DFT results

1. TiMo2ReS8 [Pmm2], neutral Va_S defect (next to 1 Mo and 2 Ti), 24-atom cell, from the pure elements: optB88-vdW (remark: doubtful: it includes the strain energy of another functional's geometry) E_f 2.37 eV
2. RbLi2CaSe4 [Cm], neutral Rb_i defect, 32-atom cell, from the pure elements: PET-OMAD-S (machine-learned potential) E_f 0.19 eV